First-principles data

r²SCANh run on Ti9SiO20 [Cmmm] (remark: without LO-TO splitting) finished: ω_max(Γ) = 842 1/cm